{"compound": "Li2Mn2(SO4)3", "space_group": "Cm, monoclinic", "system": "element: Li", "method": "the removal of an element (r2SCAN+U, with a rival that only a learned potential relaxed), in part estimated by learned potentials", "energy above rivals with all the Li removed [meV per atom]": 54, "energy above rivals once emptied of Li [meV per atom]": 54}